compound; symmetry; case; functional; result
AgAl5Se8; P-42m; holes; HSE06 with spin–orbit coupling; "Seebeck coefficient at 600 K (doping 1e+18 per cm³) 689 μV/K; Seebeck coefficient at 600 K (doping 1e+19 per cm³) 491 μV/K; Seebeck coefficient at 600 K (doping 1e+20 per cm³) 293 μV/K; Seebeck coefficient at 600 K (doping 1e+21 per cm³) 103 μV/K"
half-Heusler ScPdSb; F4̄3m, No. 216; -; r2SCAN meta-GGA; "electronic permittivity 16.2; ionic permittivity 3.15; refractive index 4.03; birefringence 0.000; reflectance below the gap 0.363; electronic polarisability 12.7 Å³ per formula unit"